{"formula": "Co3Ni4Al7", "sg": "P4mm", "xc": "DFT-PBEsol", "ΔHf [eV per atom]": -0.7}